Computed values

## SrZnSi (C2/m)
HSE results
calculated band-gap energy: 0.00 eV

## orthorhombic La3Mg4Ge4 (Immm)
r²SCAN results
cell volume per atom: 23.9 Å³ per atom

## cubic Eu2Pt2O7 (Fd-3m)
r²SCAN results
NN Pt–O separation: 2.03 Å
NN Eu–O separation: 2.23 Å

## CaMnO3 (R-3)
r2SCAN+U results
CBM effective mass: 5.40 m_e